Calculated properties

Formula; Space group; System; Theory; Remark; Vacuum work function [eV]
(110) TaPdZn2 surface; P4/mmm; 6.1-Å-thick slab; DFT (r2SCAN); doubtful: the k-mesh, or the interpolation on it, may be too coarse; 4.46
Ga5P4Sb; I-4; (100) surface, 4.4 Å film; DFT (PBEsol); -; 4.65
(010) MgIn2 surface; Cm; 6.7-Å-thick slab; DFT (r2SCAN); -; 3.93
(110) Fe2PtPd surface; P4/mmm; 5.7-Å-thick slab; DFT (PBEsol); -; 4.92
La2AgCu; Pmn21; (100) surface, 4.7 Å film; DFT (PBEsol); -; 3.06
VSnSe4; C2/m; nanosheet, 2 layers thick; DFT (r2SCAN); -; 5.79
(10-10) YbCdSn surface; P-62m; 12.9-Å-thick slab; DFT (r2SCAN); -; 3.48
LaRhGe; C2/m; (110) surface, 8.2 Å film; hybrid DFT (HSE06); -; 4.00
PdAuCuSn2; -; (11-20)-cut slab, thickness: approx. 9 Å, indexing: ordered cell; DFT (PBEsol); -; 4.54
(100) Ni2MnGa surface; I4/mmm; 3.7-Å-thick slab; WC; -; 4.19
(101) Zr4CuGa surface; P4/mcc; 4.1-Å-thick slab; HSEsol; -; 3.61
HgSb2; -; (110)-cut slab, roughly 10 Å in thickness, outermost Sb sites occupied by P; DFT (PBEsol); -; 4.82
Au3Ag2; I4/mmm; (110) surface, 8.1 Å film; DFT (r2SCAN); -; 4.65
NiCuZnAl; P4mm; (110) surface, 4.1 Å film; DFT (LDA); -; 4.74
MnFe3Co; Imm2; (100) surface, 3.6 Å film; HISS; doubtful; 3.56
Pd5Ag; -; (010)-cut slab, thickness ≈ 12 Å; DFT (r2SCAN); -; 5.06
Y6GaSn2; P-62m; (10-10) surface, 7.1 Å film; DFT (PBEsol); -; 3.16
Ag4Cu; -; (001)-cut slab, approximately 11 Å in thickness, {103}-oriented in the parent tetragonal frame, zinc in place of the outermost silver; DFT (LDA); -; 4.48
Y3Pd2Al; P4/mmm; (101) surface, 9.9 Å film; WC; -; 2.89
MnAl6Si2; P-62m; (10-10) surface, 11.8 Å film; DFT (r2SCAN); -; 3.69
(11-20) CaMgAu2 surface; R-3m; 9.3-Å-thick slab; DFT (PBEsol); -; 3.65
(0001) Cu3In2 surface; P-3m1; 21.5-Å-thick slab; r²SCAN+rVV10; -; 4.11
VRu; -; (110)-cut slab, roughly 13 Å in thickness, outermost Ru sites occupied by Pt; hybrid DFT (HSE06); -; 4.82
(110) Fe5Sb4 surface; I4/m; 13.1-Å-thick slab; DFT (r2SCAN); doubtful; 4.56